Calculated properties

Q: What does r²SCAN give for AgO₂ in P4₂/mmc, no. 131?
A: The density ρ is 4.95 g/cm³, the signed distance to the hull of all other phases (positive above) is 185 meV per atom, the cohesion energy is 2.78 eV per atom and the electronic DOS g(EF) is 0.20 per eV per atom.

Task: estimate the HSE result for double perovskite Pb₂ScSbO₆.
Answer: heat of formation -1.85 eV per atom

Q: What does r2SCAN+rVV10 give for Na₂MgSnS₄ in I4̄, no. 82?
A: The V/N is 24.8 A^3/atom.

Task: estimate the r²SCAN result for U₂ScB₆C₃ in P6/mmm, no. 191.
Answer: V/N 10.6 A^3/atom

As measured, MgB2 (P6/mmm) has a bulk modulus of 151 GPa.
Task: estimate the PBEsol, Reuss's bound at 300 K result for hexagonal MgB₂.
Answer: BR (300 K, PBEsol) 139.8 GPa

Task: estimate the the Bethe-Salpeter equation (on r2SCAN's bands) result for PbWO₄ in P2/c, no. 13.
Answer: S1 exciton binding energy (BSE) 0.319 eV, energy separation from S1 to the first bright excitonic state 0.000 meV and total oscillator strength f_tot of the first bright exciton 0.46 per nm³

Task: estimate the GGA-PBEsol result for LaPtSi in I4₁md, no. 109.
Answer: ωln 12.1 meV, λL (clean limit) 93 nm, clean-limit coherence length 41 nm, superconducting gap variation over the Fermi surface 56 % and λ × mean-squared phonon energy 219 meV²

Q: What does r2SCAN+rVV10 give for K₄Po₃ in P6₃mc, no. 186?
A: The heat of formation is -0.89 eV per atom.

Q: What does HSE give for Na3Au3Bi2 in R-3m?
A: The calculated energy gap is 0.00 eV.

Q: What does r2SCAN, of the electrons alone, at long wavelengths give for In(SH)S in R3m, no. 160?
A: The refractive index n is 2.224 and the birefringence is 0.163.

Task: estimate the r²SCAN result for TlPaO₄ in C2/c, no. 15.
Answer: heat of formation -2.55 eV per atom

Q: What does r2SCAN+rVV10 give for ScC2O3 in C2/m?
A: The heat of formation is -1.84 eV per atom.

Q: What does r²SCAN give for NaYNi₂O₄ in P4/mmm, no. 123?
A: The V/N is 11.1 A^3/atom.

Q: What does GGA-PBEsol give for Y₂TcRu₂Al in C2/m, no. 12 (wavelength: 450, thickness: 10)?
A: The chroma √(a*² + b*²) is 2, the flat-surface absorptance averaged over the solar spectrum is 35 %, the visible light transmission (VLT) at 10 nm film thickness is 19 %, the hyperbolic window width ΔE is 0.00 eV and the reflectance difference between polarizations at 450 nm is 9 points.

Task: estimate the GGA-PBEsol result for Li₆BaZn₂ in P4/mmm, no. 123.
Answer: heat of formation 0.00 eV per atom

Task: estimate the r²SCAN result for BaPdSi₃ in I4mm, no. 107.
Answer: V/N 19.9 A^3/atom